Calculated properties

Calculations on wurtzite GaN with Li on 2.08% of the cation sites and Ti on 4.17% of the cation sites (stress-free, one quasi-random Ga45Ti2LiN48 cell, uniform polarization reversal through the layered hexagonal structure) with DFT (LDA) (remark: not checked against measurements) yield an energy barrier for polarization reversal of 412.0 meV per formula unit, a reaction energy of polarization switching, E_final − E_initial, without dopant rearrangement of -0.7 meV per formula unit and a c-axis spontaneous polarization, half the polarization change on switching of 135.6 μC/cm².
Calculations on wurtzite AlN alloyed with Zn and Zr at 16.7% and 16.7% of the cation sites, respectively ((0001) epitaxial film, biaxial strain of +2%, alloy modelled by one Al32Zn8Zr8N48 SQS, spatially uniform P reversal passing through hexagonal BN-like layers) with DFT (r2SCAN) (remark: not checked against measurements) yield an energy barrier for polarization reversal of 207.7 meV per formula unit, a reaction energy of polarization switching, E_final − E_initial, without dopant rearrangement of -7.2 meV per formula unit and a c-axis spontaneous polarization, half the polarization change on switching of 107.9 μC/cm².
Calculations on La/V co-substituted Pca2₁ ZrO2 (La on 9.38% of cation sites, V on 9.38% of cation sites) (stress-free, one Zr26La3V3O64 SQS, homogeneous ferroelectric reversal, oxygen shifting across the cation planes via the Pbcm phase) with r²SCAN+rVV10 (remark: not checked against measurements; the polar phase is strongly distorted) yield an energy barrier for polarization reversal of 95.6 meV per formula unit, a reaction energy of polarization switching, E_final − E_initial, without dopant rearrangement of 19.0 meV per formula unit and a c-axis spontaneous polarization, half the polarization change on switching of 83.6 μC/cm².
Calculations on polar orthorhombic (Pca21) Hf0.5Zr0.5O2 with Y on 3.12% of the cation sites and H on 1.56% of the anion sites (stress-free, one Zr16Hf15YO63H SQS, homogeneous ferroelectric reversal, oxygen shifting across the cation planes via the Pbcm phase) with DFT (r2SCAN) (remark: not checked against measurements) yield an energy barrier for polarization reversal of 157.5 meV per formula unit, a reaction energy of polarization switching, E_final − E_initial, without dopant rearrangement of 0.8 meV per formula unit and a c-axis spontaneous polarization, half the polarization change on switching of 68.0 μC/cm².
With DFT (LDA), we obtain for wurtzite AlN alloyed with Sr and Sn at 12.5% and 12.5% of the cation sites, respectively (zero stress, one Al36Sr6Sn6N48 SQS supercell, best unconstrained minimum-energy path found for switching 48 f.u.) (remark: not checked against measurements) an energy barrier for polarization reversal of 71.4 meV per formula unit.
With DFT (PBEsol), we obtain for polar orthorhombic (Pca21) HfO2 with Y on 6.25% of the cation sites and compensating vacancies on 1.56% of the O sites ((111) film at +1% biaxial strain, one quasi-random Hf30Y2O63 cell, uniform polarization reversal with oxygen crossing the cation planes, through Pbcm) (remark: not checked against measurements) an energy barrier for polarization reversal of 169.4 meV per formula unit, a reaction energy of polarization switching, E_final − E_initial, without dopant rearrangement of -0.1 meV per formula unit and a c-axis spontaneous polarization, half the polarization change on switching of 68.3 μC/cm².
With DFT (r2SCAN), we obtain for vacancy-compensated Mg-doped Pca2₁ Hf0.75Zr0.25O2, Mg on 3.12% of cation sites and vacancies on 1.56% of O sites (zero stress, one Hf23Zr8MgO63 SQS supercell, best unconstrained minimum-energy path found for switching 32 f.u.) (remark: not checked against measurements) an energy barrier for polarization reversal of 56.0 meV per formula unit.
Calculations on polar orthorhombic (Pca21) ZrO2 with Y on 12.5% of the cation sites and W on 6.25% of the cation sites (stress-free, one quasi-random Zr26Y4W2O64 cell, uniform polarization reversal with the polar and spacer layers swapping roles) with r²SCAN+rVV10 (remark: not checked against measurements) yield an energy barrier for polarization reversal of 21.0 meV per formula unit, a reaction energy of polarization switching, E_final − E_initial, without dopant rearrangement of 3.0 meV per formula unit and a c-axis spontaneous polarization, half the polarization change on switching of 48.0 μC/cm².
With r²SCAN+rVV10, we obtain for wurtzite GaN alloyed with Mg and Si at 16.7% and 16.7% of the cation sites, respectively ((0001) epitaxial film, biaxial strain of -2%, alloy modelled by one Ga32Mg8Si8N48 SQS, spatially uniform P reversal passing through hexagonal BN-like layers) (remark: not checked against measurements) an energy barrier for polarization reversal of 620.6 meV per formula unit, a reaction energy of polarization switching, E_final − E_initial, without dopant rearrangement of 2.8 meV per formula unit and a c-axis spontaneous polarization, half the polarization change on switching of 143.2 μC/cm².
With HSE06 on r²SCAN+rVV10 geometries, we obtain for wurtzite ZnS with 16.7% Mg on the cation sublattice (fully relaxed, one Zn40Mg8S48 SQS, uniform switching through the layered hexagonal (P6_3/mmc) structure) (remark: not checked against measurements) an energy barrier for polarization reversal of 291.9 meV per formula unit.
Calculations on vacancy-compensated In-doped Pca2₁ ZrO2, In on 6.25% of cation sites and vacancies on 1.56% of O sites (ε = 0% (biaxial), (111) film, Zr30In2O63 SQS supercell, uniform P reversal along the tetragonal-mediated path) with HSE06 on r²SCAN+rVV10 geometries (remark: not checked against measurements) yield an energy barrier for polarization reversal of 29.8 meV per formula unit.
With DFT (PBEsol), we obtain for N-doped Pca2₁ Hf0.5Zr0.5O2 with N substituting on 3.12% of the anion sublattice and compensating O vacancies on 1.56% of O sites (ε = -2% (biaxial), (001) film, Hf16Zr16O61N2 SQS supercell, uniform P reversal along the tetragonal-mediated path) (remark: not checked against measurements) an energy barrier for polarization reversal of 45.1 meV per formula unit, a reaction energy of polarization switching, E_final − E_initial, without dopant rearrangement of 12.5 meV per formula unit and a c-axis spontaneous polarization, half the polarization change on switching of 55.8 μC/cm².
Calculations on wurtzite AlN alloyed with Ga and La at 12.5% and 12.5% of the cation sites, respectively (zero stress, one Al36Ga6La6N48 SQS supercell, best unconstrained minimum-energy path found for switching 48 f.u.) with DFT (r2SCAN) (remark: not checked against measurements) yield an energy barrier for polarization reversal of 44.3 meV per formula unit.
Calculations on Mg/W co-substituted Pca2₁ ZrO2 (Mg on 6.25% of cation sites, W on 6.25% of cation sites) (stress-free, one Zr28Mg2W2O64 SQS, homogeneous ferroelectric reversal, oxygen shifting across the cation planes via the Pbcm phase) with HSE06 on r²SCAN+rVV10 geometries (remark: not checked against measurements) yield an energy barrier for polarization reversal of 147.6 meV per formula unit.
Calculations on wurtzite AlN alloyed with Zn and Ti at 16.7% and 16.7% of the cation sites, respectively ((0001) epitaxial film, biaxial strain of +3%, alloy modelled by one Al32Zn8Ti8N48 SQS, spatially uniform P reversal passing through hexagonal BN-like layers) with HSE06 on r²SCAN+rVV10 geometries (remark: not checked against measurements) yield an energy barrier for polarization reversal of 148.5 meV per formula unit.
With HSE06 on r²SCAN+rVV10 geometries, we obtain for polar orthorhombic (Pca21) Hf0.5Zr0.5O2 with uncompensated vacancies on 3.12% of the O sites ((001) film at -2% biaxial strain, one quasi-random Hf16Zr16O62 cell, lowest unconstrained path found for polarization reversal in 32 formula units) (remark: not checked against measurements; a path that begins at a vacancy wasn't tried) an energy barrier for polarization reversal of 36.0 meV per formula unit.